First-principles data

Calculations on Bi2WO6 (Aea2) (-1% (100) biaxial strain) with DFT-PBEsol (remark: doubtful) yield an average electron effective mass of 1.47 mₑ.